Computed values

formula, case, theory, remark, "ΔEBM (pristine host, rigid-band model, equal electron density) [eV]", "electron optical mass (pristine host, rigid-band model, same carrier concentration) [m0]", unscreened plasma energy of the undoped host in the rigid-band approximation at the same electron concentration [eV]
R3m-phase InGaZnO4 doped on the Zn site at Sc/(Sc + Zn) = 11.1 at.% (1.4×10²¹ Sc atoms/cm³), "layered Ga/Zn ordering, periodically repeated neutral impurities, r2SCAN lattice of the pure host crystal, spin-orbit coupling not included", DFT (r2SCAN), the same calculation in HSE06 missed its lab check, 1.350, 0.467, 2.01